Simulation summary

## M-phase (P21/c) ZrO2 (111) film with 10 layers of metal ions and vacuum on both sides, without adsorbed species
r2SCAN+rVV10 results
remark: not checked against measurements
ECoN in cation layer 1 from the surface (mean of both sides): 5.5
ECoN in cation layer 2 from the surface (mean of both sides): 6.7
ECoN in cation layer 3 from the surface (mean of both sides): 6.7
ECoN in cation layer 4 from the surface (mean of both sides): 6.7
ECoN in cation layer 5 from the surface (mean of both sides): 6.7

## Si(001)-(2×1):H surface, apart from the reacting sites, reaction Cl* + H* → HCl(g) (recombinative desorption) with one atom from each of two neighbouring top atoms that aren't dimerised (SiH-Cl and GeH-H), 2.36 nm² simulation cell
rev-vdW-DF2//r2SCAN+rVV10 results
remark: not checked against measurements
energy of reaction to the separated products: 0.73 eV
reaction energy to the adsorbed products, before desorption: 0.60 eV
energy required to desorb the gaseous product: 0.14 eV

## step in which adsorbed CHCHCHC and adsorbed O react to give adsorbed CCHCHC and adsorbed OH on Mo(110)
rev-vdW-DF2 results
remark: not checked against measurements
reaction energy with each species adsorbed separately: 0.81 eV

## a-InGaZnO (In:Ga:Zn = 2:1:3), O atom (bonded to 2 In, 1 Ga and 1 Zn; to 1 In, 1 Ga and 2 Zn without the defect; 3.37 Å from the defect) at an O vacancy (charge +2; the missing O was bonded to 1 In, 1 Ga and 2 Zn; nearest metals Zn at 1.8 Å, In at 2.1 Å, Zn at 2.5 Å, Ga at 2.7 Å and Zn at 3.1 Å)
LAK on r2SCAN geometries results
remark: such values missed their lab check; a learned potential made the glass; includes a lasting rearrangement of the glass
¹⁷O C_Q: -3.36 MHz

## HfO2 (amorphous, bare surface), reaction Hf(NEtMe)4 → Hf(NEtMe)3* + NEtMe* (Hf(NEtMe)4 = tetrakis(ethylmethylamido)hafnium), 1.19 nm² periodic slab model
HSE06-D3(BJ)//r2SCAN+rVV10 results
remark: r2SCAN+rVV10 missed its lab check on barriers; crowded by its periodic images; one patch of a glass that a learned potential made
ΔE‡ relative to the separated reactants: -3.56 eV

## cobalt disilicide (Fm-3m, No. 225), random distribution of P on the Si sublattice, Si-site fraction 9%, overall site fraction 5.8/100
DFT-PBEsol results
theoretical density: 5.15 g/cc
volume change relative to the perfect crystal with the same number of lattice sites (uncertainty at least 0.5 percentage points): -0.7 %

## aqueous oxidation of the Si-H bond of SiH-H on an edge of a ten-atom cage cut from silicon and capped with H, as on a (100) face (a cluster model of silicon) by peracetic acid, stepwise oxidative pathway, 1 M etchant, 3 added explicit waters
PBE0-D3(BJ)/SMD//B3LYP-D4 results
remark: this method missed its lab check; in ωB97M-V/SMD it lies below a neighboring minimum, so is no barrier from that side
Gibbs free energy of the first transition state (Si-O bond formation and 2 H transfers) relative to the separated reactants at 25 °C: 83.8 kJ mol⁻¹

## the reaction AlFI3* → AlI3* + F* on Al/Ir-terminated IrAl(110)
rev-vdW-DF2 results
remark: this method puts whole depositions too far uphill; a bond is so stretched that an adsorbate may be little more than its pieces
reaction energy with each species adsorbed separately: 0.91 eV

## a-InGaZnO4, O atom (neighbours Ga at 1.84 Å (which has 4 O), Ga at 1.85 Å (3 O), Zn at 1.93 Å (4 O); 3.35 Å from the defect) at an O vacancy holding one H (charge 0; as H on metal; the missing O was bonded to 2 Ga and 1 Zn; nearest metals Zn at 1.8 Å, Ga at 1.9 Å, Ga at 1.9 Å, Zn at 3.2 Å and In at 3.3 Å)
HSE06 on r2SCAN geometries results
remark: not checked against measurements; a learned potential made the glass; it may ionize in a larger cell; this form is never the stable one in HSE06
oxygen-17 isotropic hyperfine coupling (HFC): -67.2 MHz
principal value of A(¹⁷O) with the smallest magnitude: -53.7 MHz
intermediate-magnitude ¹⁷O A-tensor principal component: -54.1 MHz
¹⁷O hyperfine principal value (largest in magnitude): -93.7 MHz

## TaN (P-6m2), WC-type structure, in uniaxial strain normal to (10-10), lateral lattice held
RPBE results
true tensile stress σ at ε = 1.2%: 7.00 GPa
true tensile stress σ at ε = 3%: 16.7 GPa
true tensile stress σ at ε = 6%: 30.8 GPa
true tensile stress σ at ε = 9%: 41.8 GPa
true tensile stress σ at ε = 12%: 49.8 GPa
true tensile stress σ at ε = 15%: 54.9 GPa

## gas-phase oxidative addition of SiH4 to CoCl2 to form CoH(SiH3)Cl2
PBE0-D3(BJ)//ωB97X-D3(BJ) results
remark: the same calculation in ωB97M-V missed its lab check on transition metals' reaction enthalpies; a species has a lower, rearranged form; a species is a high-lying sextet, not what would really form
enthalpy of reaction at 298 K: 277.0 kJ mol⁻¹

## Ru(0001), with a quarter layer of O in hcp hollows (2×2), reaction MoO2Cl2 → MoO2Cl* + Cl*, 1.01 nm² cell, gas at 10 Pa
transition-state theory on optB88-vdW//r2SCAN+rVV10 results
remark: r2SCAN+rVV10 missed its lab check on sticking probabilities; an upper limit; no saddle was found
log10 of the net rate per site in s⁻¹ at 150 °C, for this reaction in the absence of competing ones: 4.3
log10 of the net rate per site in s⁻¹ at 250 °C, for this reaction in the absence of competing ones: 4.2
log10 of the net rate per site in s⁻¹ at 350 °C, for this reaction in the absence of competing ones: 4.2
log10 of the net rate per site in s⁻¹ at 450 °C, for this reaction in the absence of competing ones: 3.9

## beta-silicon nitride (P63/m, No. 176), Ge_N defect, charge 0, spin 1/2, on the N site with 3 Si at a mean 1.73 Å, about C3h symmetry, nucleus: Ge with 3 Si at 2.14 Å, part of the defect and with the most spin
PBEsol on HSE06 geometries results
remark: this charge is never the stable one; the isotropic part lacks core polarization
⁷³Ge isotropic HF parameter a: -11.4 MHz
uniaxial part (A∥ − A_iso)/2 of the Ge-73 hyperfine tensor: -32.8 MHz

## polar orthorhombic ZrO2 with Ge substituting for 9.38% of the cations, stress-free cell, one SQS of composition Zr29Ge3O64, uniform +P to -P reversal, polar ↔ spacer layers
DFT (LDA) results
remark: not checked against measurements; the polar phase is strongly distorted
energy barrier for polarization reversal: 5.0 meV per formula unit
relative energy of the reversed state (initial state = 0, dopants not redistributed): -0.8 meV per formula unit
spontaneous polarization P_s (half the switched charge along c): 41.4 μC/cm²

## α-Al2O3(0001) slab with a fluorinated surface holding 15.3 F per nm², ligand transfer F* + Ga(CH3)3 → CH3* + GaF(CH3)2, which hands CH3 to a top Al atom (originally bonded to 3 O and 3 F), in-plane supercell area: 1.37 nm2
r2SCAN+rVV10 results
C-Al separation at the saddle point (bond formed in the reaction): 2.14 Å
Ga-F separation at the saddle point (bond formed in the reaction): 2.29 Å
interatomic Ga-C distance in the activated complex (bond cleaved by the reaction): 2.16 Å
interatomic F-Al distance in the activated complex (bond cleaved by the reaction): 1.73 Å
lower bound on the imaginary-mode wavenumber of the transition state: 85 cm^-1

## gas-phase reaction Co(tfac)2 → Co(tfac) + tfac, tfac: trifluoroacetylacetonato
ωB97M-V//PBE0-D3(BJ) results
remark: not checked against measurements
bond dissociation enthalpy (BDE) at 298 K: 443.8 kJ mol⁻¹
Gibbs free energy of reaction at 298 K and 1 bar: 382 kJ mol⁻¹
Gibbs free energy of reaction at 500 K and 1 bar: 338 kJ mol⁻¹
Gibbs free energy of reaction at 700 K and 1 bar: 294 kJ mol⁻¹

## polar orthorhombic Hf0.5Zr0.5O2 (space group 29) with cation-site Sm at 6.25% and compensating O vacancies on 1.56% of the O sublattice, stress-free cell, one SQS of composition Hf15Zr15Sm2O63, uniform +P to -P reversal, polar ↔ spacer layers
DFT (LDA) results
remark: not checked against measurements
energy barrier for polarization reversal: 42.7 meV per formula unit
relative energy of the reversed state (initial state = 0, dopants not redistributed): 21.6 meV per formula unit
spontaneous polarization P_s (half the switched charge along c): 50.5 μC/cm²

## wurtzite Al0.75Sc0.25N co-doped with Zn (4.17% of cation sites) and Hf (4.17% of cation sites), zero stress, one Al32Sc12Hf2Zn2N48 special quasirandom structure (SQS)
r2SCAN+rVV10 results
cell volume normalized per cation site: 22.90 Å3
ratio of the c to the a lattice parameter: 1.543
average internal structural parameter u: 0.3924

## clean GaN(0001)-2×2 with Ga adatoms, reaction PH3(g) → PH2* + H* (dissociative adsorption; PH2 goes to the Ga rest atom and H to the Ga adatom) at an adatom and the nearest rest atom (bare Ga and bare Ga), 1.05 nm² cell
transition-state theory on rev-vdW-DF2//r2SCAN+rVV10 results
remark: r2SCAN+rVV10 missed its lab check on barriers
log10(rate/s⁻¹) per free site from the gas at 1 Torr, 700 °C: 4.2
log10(rate/s⁻¹) per free site from the gas at 1 Torr, 900 °C: 4.0
log10(rate/s⁻¹) per free site from the gas at 1 Torr, 1100 °C: 3.8
log₁₀ of the first-order rate constant for reaction from the adsorbed state, in s⁻¹, at 700 °C: 10.0
log₁₀ of the first-order rate constant for reaction from the adsorbed state, in s⁻¹, at 900 °C: 10.5
log₁₀ of the first-order rate constant for reaction from the adsorbed state, in s⁻¹, at 1100 °C: 10.9

## polar orthorhombic (Pca21) ZrO2 with Y on 12.5% of the cation sites and compensating vacancies on 3.12% of the O sites, with the dopants clustered on neighbouring sites, stress-free, Zr28Y4O62 cell
DFT (LDA) results
remark: not checked against measurements; the polar phase is strongly distorted
calculated E_gap (counting any defect levels): 3.77 eV

## α-quartz silicon dioxide (P3221, No. 154), N_O–Mg_Si complex, charge +1, spin 1, about C1 symmetry, nucleus: Si with 4 O at 1.59 to 1.83 Å, 2.92 Å from the atom with the most spin
DFT-HSE06 results
remark: the isotropic part lacks core polarization
²⁹Si isotropic hf coupling (A_xx + A_yy + A_zz)/3: -14.6 MHz
axial spin-dipolar term b of the ²⁹Si A-tensor (A∥ = a_iso + 2b): -1.87 MHz

## two-atom system of uncharged Rb and Bi in free space, lowest state found, head-on (180° c.m. scattering), c.m. energies
scalar-relativistic PBE0 results
remark: not checked against measurements; lacks spin-orbit coupling, which matters here
closest-approach distance at 1 eV: 2.520 Å
closest-approach distance at 3 eV: 2.264 Å
closest-approach distance at 10 eV: 1.916 Å
closest-approach distance at 30 eV: 1.605 Å
closest-approach distance at 100 eV: 1.270 Å

## dissociative electron attachment to gas-phase SeO2 yielding SeO⁻ + O
r2SCAN-D4//ωB97X-D3(BJ) results
remark: not checked against measurements
reaction threshold energy from thermochemistry at 0 K: 2.77 eV

## the second intermediate in the aqueous cleavage of the Si-Si bond of Si(SiH3)(CH3)(OH)-SiH3 (a cluster model of silicon with carbon) by HF2⁻, 3 further explicit waters, etchant at 1 mol/L, associative path; at this point: with the bond broken and a new group on the center
B3LYP-D4/C-PCM results
distance between the central Si and the leaving Si: 4.136 Å
new Si–F bond length: 1.643 Å
angle θ between the newly formed bond and the bond to the leaving group (LG): 102 degrees